| Crystal | System | Method | Remark | Smallest bond length r(C–C) in the defect center [angstrom] | net integrated spin magnetization [μ_B] |
|---|---|---|---|---|---|
| 4H-SiC | nearest-neighbor C_Si–Mg_Si pair, 4H structure, net charge +1, Cs-symmetric geometry | r2SCAN meta-GGA | the ground state's spin is unsure | 1.427 | 3 |